DFT results

1. diamond (carbon), substitutional Mg dopant next to a monovacancy, charge -1, spin 3/2, about C2h symmetry, nucleus: C with 3 C at 1.50 to 1.51 Å and 1 Mg at 2.06 Å, 2.77 Å from the atom with the most spin, mean of 2 alike: PBEsol on HSE06 geometries (remark: the ground state is unsure; not a gapped ground state in this method) isotropic ¹³C hyperfine coupling a 22.9 MHz, axial ¹³C hyperfine coupling b (A∥ = a + 2b) 8.50 MHz, net spin on the atom (in its Voronoi cell) 0.228 electrons
2. 4H-silicon carbide in P6_3mc, hexagonal, C on the Si site next to S substituting for C, 4H polytype, charge +1, spin 1/2, on the hexagonal site of C and the quasi-cubic site of Si, about Cs symmetry, nucleus: C with 3 C at 1.56 to 1.58 Å, part of the defect and with the most spin: PBEsol on HSE06 geometries isotropic ¹³C hyperfine coupling a 65.5 MHz, axial ¹³C hyperfine coupling b (A∥ = a + 2b) 48.8 MHz, net spin on the atom (in its Voronoi cell) 0.449 electrons